Relaxed structures from a DFT study of the reaction CH* → C* + H* on Si-terminated tetragonal WSi2(112) precovered with 4.8 F per nm²

They can include metastable forms and reference structures, such as a clean host or a free molecule. Learned potentials proposed many of the starting structures, and made any amorphous part.

A slab (F6Si60W24), relaxed in rev-vdW-DF2 with the first 48 atoms held:
90
Lattice="12.8777 0 0 -3.2607 9.6582 0 0 0 22.5" pbc="T T F"
Si 3.079 3.092 6
Si 9.518 3.092 6
Si -0.154 6.311 6
Si 6.285 6.311 6
Si 3.051 9.531 6
Si 9.49 9.531 6
Si 5.51 2.3 6.67
Si 11.949 2.3 6.67
Si 2.276 5.519 6.67
Si 8.715 5.519 6.67
Si -0.957 8.739 6.67
Si 5.482 8.739 6.67
W 1.479 1.485 7.322
W 7.918 1.485 7.322
W 4.685 4.705 7.322
W 11.124 4.705 7.322
W 1.451 7.924 7.322
W 7.89 7.924 7.322
Si 3.887 0.671 7.973
Si 10.326 0.671 7.973
Si 0.654 3.89 7.973
Si 7.093 3.89 7.973
Si 3.86 7.109 7.973
Si 10.299 7.109 7.973
Si 3.085 3.098 8.643
Si 9.524 3.098 8.643
Si -0.148 6.317 8.643
Si 6.29 6.317 8.643
Si 3.057 9.537 8.643
Si 9.496 9.537 8.643
W 5.493 2.283 9.294
W 11.932 2.283 9.294
W 2.26 5.503 9.294
W 8.699 5.503 9.294
W -0.973 8.722 9.294
W 5.465 8.722 9.294
Si 1.462 1.468 9.946
Si 7.901 1.468 9.946
Si 4.668 4.688 9.946
Si 11.107 4.688 9.946
Si 1.435 7.907 9.946
Si 7.874 7.907 9.946
Si 3.893 0.676 10.616
Si 10.332 0.676 10.616
Si 0.66 3.896 10.616
Si 7.099 3.896 10.616
Si 3.866 7.115 10.616
Si 10.304 7.115 10.616
W 3.082 3.097 11.258
W 9.521 3.098 11.257
W -0.151 6.317 11.257
W 6.288 6.317 11.257
W 3.055 9.536 11.257
W 9.493 9.536 11.258
Si 5.51 2.302 11.874
Si 11.948 2.302 11.874
Si 2.276 5.521 11.874
Si 8.715 5.522 11.874
Si -0.957 8.741 11.874
Si 5.482 8.741 11.874
Si 1.45 1.459 12.794
Si 7.888 1.46 12.795
Si 4.655 4.679 12.795
Si 11.094 4.679 12.796
Si 1.423 7.899 12.794
Si 7.86 7.899 12.797
W 3.909 0.693 13.146
W 10.346 0.695 13.147
W 0.675 3.913 13.147
W 7.113 3.913 13.146
W 3.881 7.133 13.146
W 10.319 7.133 13.146
Si 3.034 3.054 13.874
Si 9.474 3.056 13.874
Si -0.198 6.275 13.873
Si 6.24 6.274 13.875
Si 3.008 9.495 13.874
Si 9.446 9.493 13.874
Si 5.549 2.367 14.479
Si 11.993 2.362 14.48
Si 2.318 5.585 14.479
Si 8.757 5.585 14.479
Si -0.914 8.803 14.48
Si 5.519 8.809 14.479
F 5.511 2.318 16.093
F 11.95 2.316 16.094
F 2.278 5.537 16.093
F 8.716 5.538 16.093
F -0.956 8.757 16.094
F 5.481 8.757 16.093
